LaPd5Al2 (I4/mmm), (100) surface, 8.3 Å film by r2SCAN meta-GGA -> density of states within about 0.2 eV of the Fermi level 0.446 states/eV per atom
BaPtAl2 (Cmcm), (001) surface, 3.7 Å film by HSE06 hybrid DFT -> density of states within about 0.2 eV of the Fermi level 0.440 states/eV per atom